Computed values

Q: What does hybrid DFT (HSE06) give for ordered Ge$_{0.5}$SiSn$_{0.5}$PbC$_{2}$ (P1, #1) (-1% uniaxial deformation along [001])?
A: The cell parameter a is 5.095 Å, the lattice constant b is 6.043 Å, the unit-cell edge length c is 6.123 Å, the crystallographic density D$_{x}$ is 7.421 g cm⁻³, the average nearest-neighbor distance ⟨d$_{NN}$⟩ is 2.043 Å and the minimum distance from Sn to its nearest neighbors is 2.182 Å.

Task: estimate the DFT (r2SCAN) result for RbMg$_{4}$P$_{2}$As (P4/mmm, #123) (remark: without LO-TO splitting).
Answer: top zone-centre optical mode 358 1/cm